Calculated properties

| compound | system | method | remark | ⁶⁷Zn quadrupole coupling constant (C_Q) [MHz] | quadrupole asymmetry parameter η |
|---|---|---|---|---|---|
| a-InGaZnO₄ (cooling rate 3 K/ps) | Zn atom (bonded to 4 O; 3.69 Å from the defect) at an O vacancy holding two H (charge +2; as one H on metal and a hydroxyl; the missing O was bonded to 2 In, 1 Ga and 1 Zn; nearest metals Ga at 1.9 Å, Zn at 2.1 Å, In at 2.3 Å, In at 2.5 Å and Zn at 3.3 Å) | r2SCAN meta-GGA | such values missed their lab check; a learned potential made the glass | -19.6 | 0.45 |